Relaxed structures from a DFT study of a neutral S atom on Si's site in clean Si(001)-2×1, with its top two layers of Ge

They can include metastable forms and reference structures, such as a clean host or a free molecule. Learned potentials proposed many of the starting structures, and made any amorphous part.

A slab (Ge32H32SSi191), relaxed in r2SCAN+rVV10 with the first 64 atoms held:
256
Lattice="15.3748 0 0 0 15.3748 0 0 0 32.5" pbc="T T F"
H 1.133 1.922 6
H 2.711 1.922 6
H 4.977 1.922 6
H 6.554 1.922 6
H 8.82 1.922 6
H 10.398 1.922 6
H 12.664 1.922 6
H 14.242 1.922 6
H 1.133 5.766 6
H 2.711 5.766 6
H 4.977 5.766 6
H 6.554 5.766 6
H 8.82 5.766 6
H 10.398 5.766 6
H 12.664 5.766 6
H 14.242 5.766 6
H 1.133 9.609 6
H 2.711 9.609 6
H 4.977 9.609 6
H 6.554 9.609 6
H 8.82 9.609 6
H 10.398 9.609 6
H 12.664 9.609 6
H 14.242 9.609 6
H 1.133 13.453 6
H 2.711 13.453 6
H 4.977 13.453 6
H 6.554 13.453 6
H 8.82 13.453 6
H 10.398 13.453 6
H 12.664 13.453 6
H 14.242 13.453 6
Si 0 1.922 6.968
Si 3.844 1.922 6.968
Si 7.687 1.922 6.968
Si 11.531 1.922 6.968
Si 0 5.766 6.968
Si 3.844 5.766 6.968
Si 7.687 5.766 6.968
Si 11.531 5.766 6.968
Si 0 9.609 6.968
Si 3.844 9.609 6.968
Si 7.687 9.609 6.968
Si 11.531 9.609 6.968
Si 0 13.453 6.968
Si 3.844 13.453 6.968
Si 7.687 13.453 6.968
Si 11.531 13.453 6.968
Si 0 0 8.327
Si 3.844 0 8.327
Si 7.687 0 8.327
Si 11.531 0 8.327
Si 0 3.844 8.327
Si 3.844 3.844 8.327
Si 7.687 3.844 8.327
Si 11.531 3.844 8.327
Si 0 7.687 8.327
Si 3.844 7.687 8.327
Si 7.687 7.687 8.327
Si 11.531 7.687 8.327
Si 0 11.531 8.327
Si 3.844 11.531 8.327
Si 7.687 11.531 8.327
Si 11.531 11.531 8.327
Si 5.765 -0.001 9.687
Si 9.609 -0.001 9.682
Si 13.453 -0.001 9.687
Si 1.922 3.843 9.682
Si 5.766 3.843 9.687
Si 9.609 3.843 9.682
Si 13.453 3.843 9.687
Si 1.921 7.689 9.682
Si 5.765 7.688 9.686
Si 9.609 7.688 9.682
Si 13.453 7.688 9.687
Si 1.922 11.533 9.682
Si 5.766 11.532 9.687
Si 9.609 11.532 9.682
Si 13.453 11.532 9.687
Si 1.922 15.373 9.682
Si 1.921 1.92 11.037
Si 5.765 1.921 11.047
Si 9.61 1.921 11.038
Si 13.454 1.921 11.047
Si 1.922 5.766 11.037
Si 5.765 5.766 11.046
Si 9.61 5.766 11.037
Si 13.454 5.766 11.046
Si 1.921 9.612 11.038
Si 5.765 9.61 11.047
Si 9.61 9.61 11.038
Si 13.454 9.61 11.047
Si 1.921 13.453 11.042
Si 5.765 13.453 11.048
Si 9.61 13.453 11.04
Si 13.453 13.453 11.048
Si 0.006 1.918 12.402
Si 3.837 1.919 12.4
Si 7.693 1.919 12.4
Si 11.527 1.92 12.4
Si 0.006 5.766 12.401
Si 3.838 5.766 12.4
Si 7.693 5.766 12.399
Si 11.527 5.766 12.399
Si 0.005 9.612 12.403
Si 3.837 9.612 12.4
Si 7.693 9.611 12.4
Si 11.527 9.612 12.401
Si 0.003 13.453 12.406
Si 3.839 13.452 12.404
Si 7.693 13.452 12.402
Si 11.527 13.453 12.403
Si 0.008 -0.001 13.766
Si 3.836 0 13.763
Si 7.697 -0.001 13.762
Si 11.527 0 13.762
Si 0.009 3.841 13.757
Si 3.829 3.842 13.756
Si 7.692 3.843 13.756
Si 11.523 3.843 13.757
Si 0.013 7.689 13.759
Si 3.835 7.69 13.757
Si 7.698 7.688 13.757
Si 11.529 7.689 13.756
Si 0.004 11.532 13.767
Si 3.834 11.53 13.764
Si 7.694 11.531 13.762
Si 11.522 11.532 13.763
Si 13.453 0 15.111
Si 1.919 3.842 15.137
Si 5.759 3.84 15.094
Si 9.607 3.841 15.129
Si 13.453 3.842 15.097
Si 1.926 7.688 15.138
Si 5.766 7.692 15.095
Si 9.614 7.691 15.129
Si 13.459 7.693 15.099
Si 1.919 11.531 15.14
Si 5.765 11.531 15.107
Si 9.608 11.534 15.138
Si 13.447 11.534 15.112
Si 1.923 15.371 15.142
Si 5.767 15.373 15.104
Si 9.613 15.371 15.137
Si 5.751 5.766 16.436
Si 13.467 5.766 16.442
Si 1.919 1.92 16.505
Si 5.761 1.923 16.452
Si 9.609 1.922 16.498
Si 13.454 1.927 16.459
Si 1.922 5.764 16.502
Si 9.613 5.766 16.488
Si 1.923 9.609 16.506
Si 5.768 9.607 16.458
Si 9.614 9.61 16.5
Si 13.456 9.608 16.461
Si 1.922 13.449 16.509
Si 5.765 13.453 16.46
Si 9.61 13.454 16.509
Si 13.447 13.455 16.469
Si 3.867 1.917 17.839
Si 7.663 1.912 17.831
Si 11.55 1.923 17.84
Si 15.349 1.922 17.844
Si 3.868 5.761 17.838
Si 7.654 5.771 17.803
Si 11.567 5.767 17.813
Si 15.352 5.771 17.84
Si 3.87 9.611 17.84
Si 7.672 9.616 17.838
Si 11.555 9.619 17.842
Si 15.353 9.607 17.845
Si 3.87 13.445 17.845
Si 15.35 13.448 17.846
Si 7.662 13.454 17.842
Si 11.548 13.452 17.857
Si 7.631 0.002 19.204
Si 11.547 0.012 19.208
Si 3.891 3.838 19.198
Si 15.347 3.849 19.198
Si 7.632 3.856 19.162
Si 11.609 3.86 19.189
Si 3.866 7.686 19.192
Si 7.615 7.674 19.178
Si 11.59 7.677 19.18
Si 15.323 7.687 19.207
Si 3.901 11.525 19.21
Si 7.672 11.535 19.202
Si 11.579 11.529 19.22
Si 15.346 11.526 19.207
Si 3.871 15.37 19.198
Si 15.325 15.372 19.201
Si 9.61 3.862 20.402
Si 9.601 7.709 20.406
Si 9.582 0.041 20.489
Si 1.933 3.846 20.482
Si 1.911 7.688 20.485
Si 1.936 11.526 20.483
Si 9.62 11.505 20.5
Si 1.912 15.373 20.479
Si 5.784 3.836 20.629
Si 5.741 7.696 20.631
Si 5.797 11.522 20.64
Si 5.746 15.365 20.643
Si 13.435 15.368 20.633
Si 13.477 3.85 20.652
Si 13.442 7.693 20.654
Si 13.472 11.514 20.653
S 9.642 5.786 21.617
Si 1.925 1.921 21.81
Si 9.609 1.993 21.847
Si 1.936 5.765 21.818
Si 1.921 9.608 21.825
Si 1.928 13.451 21.813
Si 9.612 13.467 21.817
Si 9.636 9.573 21.856
Si 5.773 1.917 22.016
Si 13.469 1.913 22.009
Si 5.799 5.764 21.986
Si 13.419 5.768 22.031
Si 5.796 9.603 22.029
Si 5.784 13.441 22.024
Si 13.454 13.448 22.014
Si 13.405 9.605 22.055
Ge 11.496 2.031 23.349
Ge 7.8 5.93 23.342
Ge 0.065 1.777 23.361
Ge 7.72 1.753 23.413
Ge 3.79 2.057 23.351
Ge 3.821 5.637 23.358
Ge 0.051 5.895 23.356
Ge 7.764 9.389 23.381
Ge 0.04 9.458 23.357
Ge 11.427 9.553 23.404
Ge 3.803 9.744 23.351
Ge 3.797 13.312 23.353
Ge 11.483 13.286 23.361
Ge 7.766 13.518 23.366
Ge 0.062 13.573 23.351
Ge 11.497 5.852 23.514
Ge 8.756 3.8 24.11
Ge 0.976 3.84 24.192
Ge 2.886 7.691 24.192
Ge 0.971 11.51 24.19
Ge 8.713 11.454 24.194
Ge 10.568 15.346 24.186
Ge 2.879 15.369 24.19
Ge 11.062 3.881 24.949
Ge 3.347 3.845 25.04
Ge 8.335 7.605 25.018
Ge 0.516 7.678 25.047
Ge 10.965 7.693 24.97
Ge 3.339 11.527 25.041
Ge 11.063 11.456 24.996
Ge 8.211 15.317 25.047
Ge 0.515 15.359 25.043

A slab (Ge32H32SSi191), relaxed in r2SCAN+rVV10 with the first 64 atoms held:
256
Lattice="15.3748 0 0 0 15.3748 0 0 0 32.5" pbc="T T F"
H 1.133 1.922 6
H 2.711 1.922 6
H 4.977 1.922 6
H 6.554 1.922 6
H 8.82 1.922 6
H 10.398 1.922 6
H 12.664 1.922 6
H 14.242 1.922 6
H 1.133 5.766 6
H 2.711 5.766 6
H 4.977 5.766 6
H 6.554 5.766 6
H 8.82 5.766 6
H 10.398 5.766 6
H 12.664 5.766 6
H 14.242 5.766 6
H 1.133 9.609 6
H 2.711 9.609 6
H 4.977 9.609 6
H 6.554 9.609 6
H 8.82 9.609 6
H 10.398 9.609 6
H 12.664 9.609 6
H 14.242 9.609 6
H 1.133 13.453 6
H 2.711 13.453 6
H 4.977 13.453 6
H 6.554 13.453 6
H 8.82 13.453 6
H 10.398 13.453 6
H 12.664 13.453 6
H 14.242 13.453 6
Si 0 1.922 6.968
Si 3.844 1.922 6.968
Si 7.687 1.922 6.968
Si 11.531 1.922 6.968
Si 0 5.766 6.968
Si 3.844 5.766 6.968
Si 7.687 5.766 6.968
Si 11.531 5.766 6.968
Si 0 9.609 6.968
Si 3.844 9.609 6.968
Si 7.687 9.609 6.968
Si 11.531 9.609 6.968
Si 0 13.453 6.968
Si 3.844 13.453 6.968
Si 7.687 13.453 6.968
Si 11.531 13.453 6.968
Si 0 0 8.327
Si 3.844 0 8.327
Si 7.687 0 8.327
Si 11.531 0 8.327
Si 0 3.844 8.327
Si 3.844 3.844 8.327
Si 7.687 3.844 8.327
Si 11.531 3.844 8.327
Si 0 7.687 8.327
Si 3.844 7.687 8.327
Si 7.687 7.687 8.327
Si 11.531 7.687 8.327
Si 0 11.531 8.327
Si 3.844 11.531 8.327
Si 7.687 11.531 8.327
Si 11.531 11.531 8.327
Si 5.765 -0.001 9.687
Si 9.609 -0.001 9.682
Si 13.453 -0.001 9.687
Si 1.922 3.843 9.682
Si 5.765 3.843 9.687
Si 9.609 3.843 9.682
Si 13.453 3.843 9.687
Si 1.922 7.689 9.682
Si 5.765 7.688 9.687
Si 9.609 7.688 9.682
Si 13.453 7.688 9.686
Si 1.922 11.533 9.682
Si 5.765 11.532 9.687
Si 9.609 11.532 9.682
Si 13.453 11.532 9.687
Si 1.922 15.373 9.682
Si 1.923 1.92 11.037
Si 5.765 1.921 11.047
Si 9.609 1.921 11.038
Si 13.454 1.921 11.047
Si 1.922 5.766 11.037
Si 5.764 5.765 11.046
Si 9.609 5.766 11.037
Si 13.454 5.766 11.046
Si 1.923 9.612 11.038
Si 5.765 9.61 11.047
Si 9.609 9.61 11.038
Si 13.453 9.61 11.047
Si 1.923 13.453 11.042
Si 5.765 13.453 11.048
Si 9.609 13.453 11.04
Si 13.453 13.453 11.048
Si 0.007 1.919 12.4
Si 3.838 1.919 12.402
Si 7.692 1.92 12.4
Si 11.526 1.92 12.4
Si 0.006 5.766 12.4
Si 3.838 5.766 12.401
Si 7.692 5.766 12.399
Si 11.526 5.766 12.399
Si 0.006 9.611 12.4
Si 3.839 9.613 12.403
Si 7.692 9.611 12.4
Si 11.526 9.612 12.4
Si 0.005 13.452 12.404
Si 3.84 13.453 12.406
Si 7.691 13.453 12.403
Si 11.526 13.453 12.402
Si 0.008 0 13.763
Si 3.836 0 13.767
Si 7.692 0 13.762
Si 11.521 0 13.762
Si 0.014 3.842 13.756
Si 3.835 3.842 13.758
Si 7.696 3.842 13.757
Si 11.527 3.843 13.756
Si 0.009 7.689 13.757
Si 3.83 7.689 13.759
Si 7.69 7.688 13.757
Si 11.521 7.689 13.757
Si 0.009 11.53 13.764
Si 3.84 11.533 13.767
Si 7.696 11.531 13.763
Si 11.525 11.532 13.762
Si 5.766 0 15.112
Si 1.925 3.842 15.137
Si 5.766 3.842 15.098
Si 9.612 3.841 15.129
Si 13.459 3.84 15.094
Si 1.918 7.688 15.138
Si 5.76 7.693 15.099
Si 9.604 7.691 15.13
Si 13.452 7.692 15.095
Si 1.924 11.531 15.139
Si 5.772 11.534 15.112
Si 9.611 11.534 15.138
Si 13.453 11.531 15.107
Si 1.92 15.371 15.141
Si 9.605 15.372 15.137
Si 13.451 15.373 15.104
Si 5.753 5.766 16.442
Si 13.466 5.766 16.436
Si 1.924 1.92 16.504
Si 5.765 1.927 16.46
Si 9.609 1.922 16.498
Si 13.457 1.923 16.452
Si 1.922 5.764 16.502
Si 9.606 5.766 16.489
Si 1.921 9.609 16.505
Si 5.762 9.609 16.461
Si 9.604 9.61 16.5
Si 13.451 9.606 16.458
Si 1.922 13.449 16.509
Si 5.772 13.456 16.469
Si 9.609 13.454 16.509
Si 13.453 13.453 16.46
Si 3.868 1.923 17.845
Si 7.669 1.925 17.841
Si 11.556 1.911 17.831
Si 15.351 1.916 17.838
Si 3.867 5.771 17.84
Si 7.652 5.768 17.814
Si 11.564 5.769 17.803
Si 15.35 5.76 17.837
Si 3.864 9.607 17.845
Si 7.663 9.62 17.842
Si 11.546 9.615 17.837
Si 15.349 9.61 17.84
Si 3.869 13.449 17.845
Si 15.348 13.444 17.845
Si 11.555 13.453 17.843
Si 7.671 13.454 17.858
Si 7.672 0.014 19.21
Si 11.586 0.001 19.205
Si 15.328 3.836 19.197
Si 3.872 3.851 19.198
Si 7.611 3.861 19.191
Si 11.586 3.854 19.162
Si 3.895 7.687 19.207
Si 7.628 7.679 19.18
Si 11.603 7.674 19.178
Si 15.353 7.684 19.191
Si 3.872 11.527 19.206
Si 7.639 11.53 19.22
Si 11.548 11.533 19.201
Si 15.317 11.524 19.21
Si 3.893 15.373 19.201
Si 15.348 15.369 19.198
Si 9.61 3.861 20.406
Si 9.617 7.713 20.406
Si 9.637 0.045 20.493
Si 1.91 3.847 20.482
Si 1.932 7.686 20.485
Si 1.907 11.527 20.483
Si 9.599 11.503 20.497
Si 1.932 15.371 20.48
Si 13.435 3.832 20.628
Si 13.477 7.694 20.629
Si 13.421 11.518 20.64
Si 5.783 15.371 20.633
Si 13.472 15.361 20.642
Si 5.742 3.853 20.652
Si 5.775 7.697 20.653
Si 5.746 11.517 20.652
S 9.575 5.789 21.616
Si 1.918 1.921 21.807
Si 1.905 5.764 21.822
Si 1.921 9.608 21.821
Si 1.916 13.451 21.816
Si 9.607 13.466 21.813
Si 9.609 1.996 21.855
Si 9.582 9.575 21.858
Si 5.749 1.916 22.009
Si 13.446 1.912 22.014
Si 5.799 5.772 22.031
Si 13.42 5.761 21.983
Si 13.42 9.598 22.03
Si 13.434 13.436 22.025
Si 5.764 13.452 22.013
Si 5.811 9.609 22.054
Ge 0.055 2.048 23.348
Ge 11.411 5.913 23.328
Ge 0.042 9.736 23.347
Ge 11.504 1.741 23.42
Ge 3.777 1.784 23.358
Ge 7.717 2.038 23.356
Ge 0.018 5.629 23.362
Ge 3.793 5.902 23.358
Ge 11.454 9.373 23.387
Ge 3.8 9.464 23.353
Ge 7.788 9.56 23.405
Ge 0.045 13.303 23.356
Ge 7.736 13.291 23.356
Ge 11.45 13.505 23.363
Ge 3.783 13.579 23.353
Ge 7.717 5.858 23.517
Ge 10.461 3.786 24.102
Ge 2.867 3.847 24.192
Ge 0.956 7.683 24.193
Ge 10.502 11.44 24.191
Ge 2.872 11.516 24.19
Ge 0.965 15.36 24.188
Ge 8.649 15.352 24.183
Ge 0.495 3.835 25.04
Ge 8.157 3.889 24.954
Ge 10.879 7.584 25.017
Ge 3.327 7.686 25.047
Ge 8.25 7.699 24.97
Ge 0.505 11.517 25.041
Ge 8.153 11.464 24.995
Ge 11.004 15.303 25.046
Ge 3.329 15.366 25.042

A slab (Ge32H32SSi191), relaxed in r2SCAN+rVV10 with the first 64 atoms held:
256
Lattice="15.3748 0 0 0 15.3748 0 0 0 32.5" pbc="T T F"
H 1.133 1.922 6
H 2.711 1.922 6
H 4.977 1.922 6
H 6.554 1.922 6
H 8.82 1.922 6
H 10.398 1.922 6
H 12.664 1.922 6
H 14.242 1.922 6
H 1.133 5.766 6
H 2.711 5.766 6
H 4.977 5.766 6
H 6.554 5.766 6
H 8.82 5.766 6
H 10.398 5.766 6
H 12.664 5.766 6
H 14.242 5.766 6
H 1.133 9.609 6
H 2.711 9.609 6
H 4.977 9.609 6
H 6.554 9.609 6
H 8.82 9.609 6
H 10.398 9.609 6
H 12.664 9.609 6
H 14.242 9.609 6
H 1.133 13.453 6
H 2.711 13.453 6
H 4.977 13.453 6
H 6.554 13.453 6
H 8.82 13.453 6
H 10.398 13.453 6
H 12.664 13.453 6
H 14.242 13.453 6
Si 0 1.922 6.968
Si 3.844 1.922 6.968
Si 7.687 1.922 6.968
Si 11.531 1.922 6.968
Si 0 5.766 6.968
Si 3.844 5.766 6.968
Si 7.687 5.766 6.968
Si 11.531 5.766 6.968
Si 0 9.609 6.968
Si 3.844 9.609 6.968
Si 7.687 9.609 6.968
Si 11.531 9.609 6.968
Si 0 13.453 6.968
Si 3.844 13.453 6.968
Si 7.687 13.453 6.968
Si 11.531 13.453 6.968
Si 0 0 8.327
Si 3.844 0 8.327
Si 7.687 0 8.327
Si 11.531 0 8.327
Si 0 3.844 8.327
Si 3.844 3.844 8.327
Si 7.687 3.844 8.327
Si 11.531 3.844 8.327
Si 0 7.687 8.327
Si 3.844 7.687 8.327
Si 7.687 7.687 8.327
Si 11.531 7.687 8.327
Si 0 11.531 8.327
Si 3.844 11.531 8.327
Si 7.687 11.531 8.327
Si 11.531 11.531 8.327
Si 1.921 0 9.682
Si 5.765 0.001 9.686
Si 9.61 0 9.681
Si 13.453 0.003 9.688
Si 1.921 3.843 9.681
Si 5.766 3.843 9.686
Si 9.61 3.843 9.681
Si 13.453 3.844 9.687
Si 1.921 7.686 9.682
Si 5.765 7.687 9.686
Si 9.61 7.686 9.681
Si 13.453 7.686 9.687
Si 1.921 11.531 9.682
Si 5.766 11.532 9.686
Si 9.61 11.532 9.682
Si 13.453 11.531 9.688
Si 1.92 1.922 11.038
Si 5.765 1.922 11.047
Si 9.611 1.922 11.037
Si 1.92 5.764 11.038
Si 5.766 5.765 11.046
Si 9.611 5.765 11.038
Si 13.453 5.764 11.049
Si 1.92 9.608 11.037
Si 5.766 9.609 11.045
Si 9.611 9.608 11.037
Si 13.453 9.607 11.048
Si 1.919 13.454 11.038
Si 5.766 13.454 11.046
Si 9.612 13.454 11.038
Si 13.453 13.455 11.047
Si 13.453 1.925 11.051
Si 0.006 1.925 12.406
Si 3.836 1.922 12.399
Si 7.695 1.921 12.399
Si 11.524 1.925 12.405
Si 0.006 5.763 12.404
Si 3.838 5.763 12.399
Si 7.694 5.763 12.4
Si 11.526 5.763 12.404
Si 0.006 9.606 12.404
Si 3.838 9.609 12.398
Si 7.694 9.609 12.397
Si 11.526 9.607 12.403
Si 0.004 13.454 12.404
Si 3.836 13.456 12.398
Si 7.695 13.458 12.398
Si 11.528 13.455 12.404
Si 7.7 11.534 13.75
Si 0.007 0.002 13.763
Si 3.834 0.002 13.758
Si 7.697 0.003 13.761
Si 11.524 0.003 13.763
Si 0.009 3.846 13.77
Si 3.831 3.842 13.76
Si 7.697 3.841 13.758
Si 11.519 3.845 13.771
Si 0.01 7.684 13.765
Si 3.835 7.686 13.754
Si 7.7 7.686 13.755
Si 11.527 7.684 13.762
Si 0.004 11.529 13.76
Si 3.83 11.533 13.753
Si 11.527 11.53 13.759
Si 1.922 0.004 15.136
Si 5.764 0.005 15.099
Si 9.61 0.005 15.138
Si 13.453 0.001 15.106
Si 1.926 3.845 15.149
Si 5.764 3.831 15.094
Si 9.6 3.844 15.148
Si 13.452 3.838 15.11
Si 1.928 7.683 15.139
Si 5.767 7.685 15.091
Si 9.611 7.683 15.137
Si 13.455 7.682 15.108
Si 1.919 11.534 15.132
Si 5.767 11.544 15.081
Si 9.611 11.536 15.128
Si 13.453 11.524 15.109
Si 5.768 5.756 16.435
Si 5.77 9.62 16.421
Si 5.764 13.457 16.445
Si 1.918 1.921 16.513
Si 5.758 1.921 16.462
Si 9.606 1.921 16.516
Si 13.452 1.918 16.467
Si 1.928 5.771 16.521
Si 9.607 5.771 16.518
Si 13.453 5.76 16.46
Si 1.917 9.607 16.497
Si 9.628 9.61 16.49
Si 13.458 9.599 16.464
Si 1.916 13.456 16.498
Si 9.612 13.454 16.497
Si 13.449 13.451 16.453
Si 3.863 1.927 17.849
Si 7.652 1.918 17.847
Si 3.9 5.741 17.845
Si 7.637 5.746 17.844
Si 11.556 5.751 17.847
Si 15.351 5.755 17.846
Si 7.664 9.646 17.798
Si 11.559 9.605 17.848
Si 15.358 9.596 17.849
Si 3.883 9.652 17.808
Si 11.554 13.448 17.837
Si 3.866 13.464 17.822
Si 7.662 13.467 17.824
Si 15.344 13.453 17.834
Si 11.554 1.919 17.851
Si 15.349 1.913 17.853
Si 3.86 7.718 19.112
Si 7.682 7.722 19.123
Si 3.884 3.837 19.233
Si 7.651 3.832 19.218
Si 11.577 3.836 19.219
Si 15.347 3.838 19.208
Si 11.553 7.673 19.196
Si 15.356 7.668 19.209
Si 7.667 11.546 19.175
Si 11.578 11.53 19.204
Si 15.339 11.53 19.186
Si 3.877 11.552 19.189
Si 3.865 15.37 19.194
Si 7.637 15.369 19.209
Si 11.555 15.365 19.2
Si 15.323 15.361 19.211
Si 1.922 3.842 20.509
Si 9.611 3.828 20.495
Si 1.963 7.657 20.494
Si 9.589 7.668 20.507
S 5.773 7.756 20.48
Si 1.918 11.535 20.471
Si 9.611 11.528 20.475
Si 1.912 15.363 20.485
Si 9.598 15.364 20.489
Si 13.473 3.835 20.65
Si 13.443 7.672 20.646
Si 5.78 11.525 20.591
Si 13.47 11.523 20.635
Si 5.74 15.346 20.633
Si 13.429 15.358 20.644
Si 5.776 3.799 20.663
Si 1.911 1.907 21.818
Si 9.601 1.906 21.828
Si 9.597 5.739 21.833
Si 1.917 9.6 21.771
Si 9.622 9.605 21.799
Si 1.906 13.442 21.827
Si 9.594 13.44 21.816
Si 1.935 5.752 21.863
Si 5.749 1.874 22.048
Si 13.458 1.904 22.018
Si 13.464 5.757 22.035
Si 5.77 9.624 21.977
Si 13.455 9.601 22.012
Si 5.749 13.421 22.013
Si 13.445 13.435 22.028
Si 5.753 5.527 22.238
Ge 0.064 1.808 23.346
Ge 7.744 9.388 23.3
Ge 0.075 9.48 23.324
Ge 3.771 9.612 23.275
Ge 11.465 9.713 23.339
Ge 7.725 13.558 23.344
Ge 7.741 1.748 23.374
Ge 3.754 1.987 23.364
Ge 11.476 2.026 23.355
Ge 11.474 5.606 23.357
Ge 7.772 5.832 23.412
Ge 0.065 5.9 23.391
Ge 3.782 13.25 23.358
Ge 11.454 13.284 23.356
Ge 0.043 13.593 23.384
Ge 3.755 5.522 23.461
Ge 2.84 7.602 24.228
Ge 10.564 7.66 24.213
Ge 0.996 11.529 24.188
Ge 8.601 11.477 24.15
Ge 2.835 15.297 24.202
Ge 10.549 15.345 24.19
Ge 0.9 3.838 24.343
Ge 8.707 3.772 24.251
Ge 3.384 11.419 25
Ge 10.955 11.483 25.026
Ge 8.193 15.326 25.049
Ge 0.478 0.017 25.051
Ge 3.287 3.719 25.124
Ge 11.075 3.812 25.051
Ge 0.475 7.717 25.064
Ge 8.2 7.663 25.055
